PBEsol on r2SCAN geometries predicts that the three-layer twin on (111) in boron monophosphide (BP) [F$\bar{4}$3m] (both faces together) (remark: not checked against measurements) has a fault energy of -0.5 mJ/m². RPBE on r2SCAN geometries predicts that the I1 stacking fault on (0001) in Os [P63/mmc] (remark: not checked against measurements) has a fault energy of 379 mJ/m². RPBE on r2SCAN geometries predicts that the antiphase boundary on (112) in NiAl [Pm-3m] (with a shift of 1/2[11-1]) (remark: the same calculation in r2SCAN missed its lab check) has a fault energy of 710 mJ/m². LDA on r2SCAN geometries predicts that the three-layer twin on (111) in gold (Au) [Fm$\bar{3}$m] (both faces together) (remark: not checked against measurements) has a fault energy of 29.6 mJ/m². LDA on r2SCAN geometries predicts that the three-layer twin on (111) in cadmium(II) selenide (CdSe) [F$\bar{4}$3m] (both faces together) (remark: not checked against measurements) has a fault energy of 6.0 mJ/m². LDA on r2SCAN geometries predicts that the (111) APB in intermetallic Ir$_3$Ta [Pm$\bar{3}$m] (with a shift of 1/2[1-10]) (remark: the same calculation in r2SCAN missed its lab check) has a fault energy of 799 mJ/m². LDA on r2SCAN geometries gives the CTB on (111) in aluminium antimonide (AlSb) [F$\bar{4}$3m] (a rotation twin, with 2×10²⁰ free electrons per cm³) (remark: not checked against measurements) a fault energy of 9.6 mJ/m². LDA on r2SCAN geometries gives the (111) coherent twin boundary with a cation twin plane in titanium monocarbide (TiC) [Fm$\bar{3}$m] (remark: not checked against measurements) a fault energy of 912 mJ/m². HSE06 on r2SCAN geometries gives the (110) APB in zinc(II) selenide (ZnSe) [F$\bar{4}$3m] (after sliding sideways from the ideal structure, under 3% compressive strain along the plane's normal, counting the work against that constant stress) (remark: not checked against measurements) a fault energy of 2037 mJ/m². PBEsol on r2SCAN geometries gives the deformation-type (intrinsic) stacking fault on (111) in a random fcc Au$_{0.5}$Pd$_{0.5}$ alloy (without segregation) (remark: the same calculation in r2SCAN missed its lab check) a fault energy of 117 mJ/m². DFT (r2SCAN) predicts that the antiphase boundary on (110) in InAs [F-43m] (after sliding sideways from the ideal structure, with 10×10²⁰ free electrons per cm³) (remark: not checked against measurements) has a fault energy of 413 mJ/m². RPBE on r2SCAN geometries predicts that the coherent twin boundary on (111) in Ir [Fm-3m] (under 3% tensile strain along the plane's normal, counting the work against that constant stress) (remark: not checked against measurements) has a fault energy of 149 mJ/m². DFT (r2SCAN) gives the (110) APB in gallium(III) antimonide (GaSb) [F$\bar{4}$3m] (with 2×10²⁰ free electrons per cm³) (remark: not checked against measurements) a fault energy of 195 mJ/m². HSE06 on r2SCAN geometries gives the intrinsic stacking fault on (111) in a random zinc-blende InP0.25As0.75 alloy (without segregation) (remark: the same calculation in r2SCAN missed its lab check) a fault energy of 23.3 mJ/m². HSE06 on r2SCAN geometries gives the (0001) lamella of four cubic-stacked layers in gallium(III) phosphide (GaP) [P6$_3$mc] (both faces together) (remark: not checked against measurements) a fault energy of -84.3 mJ/m². HSE06 on r2SCAN geometries predicts that the (111) intrinsic stacking fault in elemental silicon (Si) [Fd$\bar{3}$m] (with 2×10²⁰ free holes per cm³) (remark: not checked against measurements) has a fault energy of 49.3 mJ/m². PBEsol on r2SCAN geometries gives the intrinsic I$_2$ fault on the (0001) plane in cadmium(II) sulfide (CdS) [P6$_3$mc] (under 3% tensile strain along the plane's normal, counting the work against that constant stress) (remark: not checked against measurements) a fault energy of 5.5 mJ/m². DFT (r2SCAN) predicts that the (0001) lamella of four cubic-stacked layers in zinc(II) oxide (ZnO) [P6$_3$mc] (both faces together) (remark: not checked against measurements) has a fault energy of 137 mJ/m² and a fault energy before relaxation of 138 mJ/m². r2SCAN with an RPA correction gives the quadruple Shockley stacking fault (4SSF) (4,4) on the (0001) plane of carborundum (SiC) [P6$_3$mc] (4H polytype, Zhdanov numbers counted towards the Si face) (remark: not checked against measurements) a fault energy of -12.5 mJ/m². PBEsol on r2SCAN geometries predicts that the (110) APB in ruthenium monoaluminide (RuAl) [Pm$\bar{3}$m] (with a shift of 1/2[1-11], after sliding sideways from the ideal structure, under 3% compressive strain along the plane's normal, counting the work against that constant stress) (remark: the same calculation in r2SCAN missed its lab check) has a fault energy of 789 mJ/m². DFT (r2SCAN) gives the IDB*-type inversion domain boundary on the (10$\bar{1}$0) plane of beryllia (BeO) [P6$_3$mc] (under 3% tensile strain along the plane's normal, counting the work against that constant stress) (remark: not checked against measurements) a fault energy of 182 mJ/m². DFT (r2SCAN) predicts that the (111) intrinsic stacking fault in boron nitride (BN) [F$\bar{4}$3m] (under 2% tensile biaxial strain in the plane) (remark: not checked against measurements) has a fault energy of 261 mJ/m². LDA on r2SCAN geometries predicts that the intrinsic I$_2$ fault on the (0001) plane in aluminium nitride (AlN) [P6$_3$mc] (with 10×10²⁰ free holes per cm³) (remark: not checked against measurements) has a fault energy of 198 mJ/m². PBEsol on r2SCAN geometries predicts that the CTB on (112) in wolfram (W) [Im$\bar{3}$m] (under 3% tensile strain along the plane's normal, counting the work against that constant stress) (remark: not checked against measurements) has a fault energy of 599 mJ/m². PBEsol on r2SCAN geometries gives the (111) intrinsic stacking fault in boron monoarsenide (BAs) [F$\bar{4}$3m] (under 2% compressive biaxial strain in the plane) (remark: not checked against measurements) a fault energy of -13.4 mJ/m². DFT (r2SCAN) predicts that the (110) APB in gallium(III) arsenide (GaAs) [F$\bar{4}$3m] (after sliding sideways from the ideal structure, under 3% tensile strain along the plane's normal, counting the work against that constant stress) (remark: not checked against measurements) has a fault energy of 470 mJ/m². RPBE on r2SCAN geometries predicts that the (0001) I1 intrinsic stacking fault in beryllium (Be) [P6$_3$/mmc] (remark: not checked against measurements) has a fault energy of 230 mJ/m². DFT (r2SCAN) gives the intrinsic stacking fault on (111) in InP [F-43m] (with 2×10²⁰ free holes per cm³) (remark: not checked against measurements) a fault energy of 19.9 mJ/m². PBEsol on r2SCAN geometries predicts that the (111) intrinsic stacking fault in cadmium(II) telluride (CdTe) [F$\bar{4}$3m] (with 10×10²⁰ free holes per cm³) (remark: not checked against measurements) has a fault energy of 12.9 mJ/m². RPBE on r2SCAN geometries predicts that the CTB on (111) in scandium trialuminide (Al$_3$Sc) [Pm$\bar{3}$m] (under 2% tensile biaxial strain in the plane) (remark: not checked against measurements) has a fault energy of 28.6 mJ/m². RPBE on r2SCAN geometries gives the deformation-type (intrinsic) stacking fault on (111) in a random fcc Al$_{0.917}$Mg$_{0.083}$ alloy (without segregation) (remark: the same calculation in r2SCAN missed its lab check) a fault energy of 117 mJ/m². PBEsol on r2SCAN geometries predicts that the CTB on (111) in ruthenium metal (Ru) [Fm$\bar{3}$m] (under 3% tensile strain along the plane's normal, counting the work against that constant stress) (remark: not checked against measurements) has a fault energy of -166 mJ/m².